First-principles data

crystal & case & method & remark & ΔE relative to the polar Pca2_1 film [meV per formula unit] \\
\hline
Er-doped tetragonal (P42/nmc) ZrO$_2$ with Er on 6.25% of cation sites and compensating vacancies on 1.56% of O sites & clamped to the polar phase's (111) plane at +2% biaxial strain, in its own lowest orientation, one quasi-random Zr30Er2O63 cell & LDA & the same calculation in r2SCAN+rVV10 missed its lab check; the tetragonal cell is distorted, and is tetragonal only on average & -18.5 \\
HfO$_2$:Ti (12.5 cat%) in the monoclinic P21/c phase & clamped to the polar phase's (111) plane at +2% biaxial strain, in its own lowest orientation, one quasi-random Hf28Ti4O64 cell & GGA-PBEsol & not checked against measurements & -23.2 \\
Sr-doped tetragonal (P42/nmc) ZrO$_2$ with Sr on 6.25% of cation sites and compensating vacancies on 3.12% of O sites & clamped to the polar phase's (111) plane at -2% biaxial strain, in its own lowest orientation, one quasi-random Zr30Sr2O62 cell & HSE06 on r2SCAN+rVV10 geometries & the same calculation in r2SCAN+rVV10 missed its lab check & -25.0 \\
Pca2₁ Hf$_{0.5}$Zr$_{0.5}$O$_2$ with 3.12% Sr on cation sites, compensated by vacancies on 1.56% of O sites & clamped to the polar phase's (111) plane at 0% biaxial strain, in its own lowest orientation, one quasi-random Zr16Hf15SrO63 cell & GGA-PBEsol & not checked against measurements & 0.0 \\
Pca2₁ Hf$_{0.5}$Zr$_{0.5}$O$_2$ with 6.25% Ca on cation sites, compensated by vacancies on 3.12% of O sites & clamped to the polar phase's (111) plane at 0% biaxial strain, in its own lowest orientation, one quasi-random Hf15Zr15Ca2O62 cell & r2SCAN+rVV10 & not checked against measurements & 0.0 \\
Be-doped tetragonal (P42/nmc) ZrO$_2$ with Be on 3.12% of cation sites and compensating vacancies on 1.56% of O sites & clamped to the polar phase's (001) plane at 0% biaxial strain, in its own lowest orientation, one quasi-random Zr31BeO63 cell & LDA & the same calculation in r2SCAN+rVV10 missed its lab check & -9.9 \\
tetragonal polymorph of Hf$_{0.5}$Zr$_{0.5}$O$_2$ (P42/nmc) & clamped to the polar phase's (011) plane at 0% biaxial strain, in its own lowest orientation, one quasi-random Hf16Zr16O64 cell & HSE06 on r2SCAN+rVV10 geometries & the same calculation in r2SCAN+rVV10 missed its lab check & 57.9 \\
antipolar Pbca phase of ZrO$_2$ with uncompensated oxygen vacancies at 1.56% of the oxygen sites & clamped to the polar phase's (111) plane at -2% biaxial strain, in its own lowest orientation, Zr32O63 cell & HSE06 on r2SCAN+rVV10 geometries & not checked against measurements & -15.6 \\
Pca2₁ ZrO$_2$ with 6.25% Nd on cation sites, compensated by vacancies on 1.56% of O sites & clamped to the polar phase's (111) plane at -2% biaxial strain, in its own lowest orientation, one quasi-random Zr30Nd2O63 cell & r²SCAN & not checked against measurements & -0.8 \\
Ba-doped antipolar orthorhombic Pbca Hf$_{0.5}$Zr$_{0.5}$O$_2$ with 3.12% Ba on the cation sites and 1.56% charge-compensating O vacancies on the O sites & clamped to the polar phase's (111) plane at -3% biaxial strain, in its own lowest orientation, one quasi-random Zr16Hf15BaO63 cell & GGA-PBEsol & not checked against measurements & -32.8 \\
Sc-doped tetragonal (P42/nmc) ZrO$_2$ with Sc on 12.5% of cation sites and compensating vacancies on 3.12% of O sites & clamped to the polar phase's (001) plane at -2% biaxial strain, in its own lowest orientation, one quasi-random Zr28Sc4O62 cell & HSE06 on r2SCAN+rVV10 geometries & the same calculation in r2SCAN+rVV10 missed its lab check; the polar phase is strongly distorted & -19.6 \\
tetragonal (P42/nmc) HfO2 with Er on 6.25% of the cation sites and compensating vacancies on 1.56% of the O sites & clamped to the polar phase's (111) plane at -2% biaxial strain, in its own lowest orientation, one quasi-random Hf30Er2O63 cell & r2SCAN+rVV10 & this method missed its lab check; the tetragonal cell is distorted, and is tetragonal only on average & 19.8 \\
Gd-doped tetragonal (P42/nmc) HfO$_2$ with Gd on 6.25% of cation sites and compensating vacancies on 1.56% of O sites & clamped to the polar phase's (111) plane at -1% biaxial strain, in its own lowest orientation, one quasi-random Hf30Gd2O63 cell & r²SCAN & the same calculation in r2SCAN+rVV10 missed its lab check; the tetragonal cell is distorted, and is tetragonal only on average & 31.3 \\
Mg-doped tetragonal (P42/nmc) HfO$_2$ with Mg on 6.25% of cation sites and compensating vacancies on 3.12% of O sites & clamped to the polar phase's (111) plane at -2% biaxial strain, in its own lowest orientation, one quasi-random Hf30Mg2O62 cell & GGA-PBEsol & the same calculation in r2SCAN+rVV10 missed its lab check; the tetragonal cell is distorted, and is tetragonal only on average & -3.8 \\
antipolar orthorhombic (Pbca) Hf0.5Zr0.5O2 with La on 6.25% of the cation sites and Ta on 6.25% of the cation sites & clamped to the polar phase's (001) plane at -2% biaxial strain, in its own lowest orientation, one quasi-random Hf14Zr14La2Ta2O64 cell & r²SCAN & not checked against measurements & -38.7 \\
polar orthorhombic (Pca21) ZrO2 & clamped to the polar phase's (101) plane at +2% biaxial strain, in its own lowest orientation & r²SCAN & not checked against measurements & 0.0 \\